Formula  Symmetry  Case  Functional  Bulk modulus [GPa]
Mo5W4Al  P4/mmm  -  EAM (force field)  240
NbWCu2Al4  C222  C222 order  PBEsol  152